First-principles data

We ran LDA on CeGa (Pm-3m) and found that its electronic density of states near the Fermi level (within about 0.2 eV) is 3.888 states/eV per atom, its mean carrier speed at the Fermi energy is 0.977 10⁵ m/s, its spin polarization around the Fermi energy is 65.66 % and its largest on-site spin moment is 0.515 μB.

When Mo2 N5 W3 (Cm) is calculated with r2SCAN, the lattice parameter a is 12.51 angstrom, the lattice parameter b is 2.865 angstrom, the unit-cell edge length c is 5.738 angstrom, the theoretical density is 13.23 g/cc, the mean nearest-neighbor separation is 2.166 angstrom and the cell angle beta (conventional cell) is 96.89 degrees.